AlY3C (Pm-3m): theory against experiment

Lattice constant a
- calculated, r2SCAN meta-GGA: 4.888 Å
- calculated, GGA-PBEsol: 4.837 Å
- measured: 4.89 Å (perovskite)